formula  space group  system  method  remark  result
amorphous In-Ga-Zn oxide (In:Ga:Zn = 3:1:1)  -  O atom (of a hydroxyl; neighbours Zn at 2.11 Å (which has 4 O), In at 2.26 Å (6 O), In at 2.28 Å (5 O); H at 0.977 Å; 0.98 Å from the defect) at interstitial H (charge +1; as a hydroxyl; nearest metals In at 2.6 Å, In at 2.7 Å, Zn at 2.9 Å, In at 2.9 Å and In at 3.1 Å)  r²SCAN with half a core hole  such values missed their lab check; a learned potential made the glass  O K-edge XAS onset shift vs. the same atom in the defect-free structure 2.49 eV; O K-edge absorption centroid shift relative to the same atom without the defect 1.49 eV
an O vacancy in amorphous InGaZnO4 of low density (5.24 g/cm³)  -  168-atom sample no. 2  DD-PBE0 + transition-state theory with r²SCAN prefactors  a learned potential made the glass; not checked against measurements  Arrhenius activation energy of the defect diffusivity (q = +2, 100–400 °C) 1.52 eV; log10 of the frequency factor D0 for diffusion in cm²/s, charge +2, 100–400 °C -2.2
Rh(C₂H₄)F₅/Rh(111) adsorption system  -  -  rev-vdW-DF2  some starts fell apart, so it may be short-lived  shortest F–Rh bond length between adsorbate and surface 2.04 angstrom; longest intra-adsorbate Rh-C bond length 2.15 angstrom; r(C–C) within the adsorbate 1.39 angstrom; longest intra-adsorbate Rh-F bond length 2.07 angstrom
diamond cubic silicon  Fd-3m  B at a substitutional site adjacent to an interstitial Li atom, in its lowest form at each charge  hybrid DFT (HSE06)  -  minimum principal component of the elastic dipole tensor for q = 0 (positive = expansive) -8.6 eV; intermediate eigenvalue of the elastic dipole tensor in charge state 0 (positive for lattice expansion) -6.5 eV; largest eigenvalue of the defect force-dipole tensor at charge 0 (positive when the defect expands the lattice) -6.5 eV